Calculated properties

With HISS, we obtain for Ge substituting for Te in kotulskite (PdTe) (on 1 of 16 sublattice sites) a DOS within ~0.4 eV of EF of 0.391 states/eV per atom. Calculations on In substituting for Ga in intermetallic Fe5Ga (C2/m) (on 1 of 4 sublattice sites) with N12 yield a DOS within ~0.4 eV of EF of 0.890 states/eV per atom, a spin polarization P close to the Fermi level of -31.29 %, a net spin magnetisation per cell of 45.68 Bohr magnetons and a maximum atom-resolved spin moment of 2.435 Bohr magnetons. With HISS, we obtain for a neutral Pt interstitial in Ir2Pt6GeSi7 (Pm) (32-atom cell) a DOS within ~0.4 eV of EF of 0.136 states/eV per atom. Calculations on Rh substituting for Ti in B1 TiC (on 1 of 16 sublattice sites) with DFT (r2SCAN) yield a DOS within ~0.4 eV of EF of 0.222 states/eV per atom. Calculations on Bi substituting for Y in yttrium hafnium nitride (Y2HfN3) (I4/mmm) (on 1 of 10 sublattice sites) with DFT (PBEsol) yield a DOS within ~0.4 eV of EF of 0.181 states/eV per atom. With r²SCAN+SOC, we obtain for a neutral Sc vacancy in ScTi2PtN (I4/mcm) (30-atom cell) a DOS within ~0.4 eV of EF of 0.590 states/eV per atom. With DFT (PBEsol), we obtain for Cu substituting for Co in intermetallic Mo2Ir3Co3 (P-6m2) (on 1 of 9 sublattice sites) a DOS within ~0.4 eV of EF of 0.807 states/eV per atom, a spin polarization P close to the Fermi level of 0.97 %, a net spin magnetisation per cell of 3.885 Bohr magnetons and a maximum atom-resolved spin moment of 0.610 Bohr magnetons. With OFR2, we obtain for La2ScPdO6 (C2/m) (remark: doubtful: the average over energy may be far from the value at the Fermi level itself, and can even change the other way) a DOS within ~0.4 eV of EF of 0.249 states/eV per atom.